formula & symmetry & functional & permittivity at 633 nm (ε1) & permittivity at 633 nm (ε2) \\
\hline
LaNiSb & I4$_1$md, no. 109 & r2SCAN meta-GGA & 3.3 & 13 \\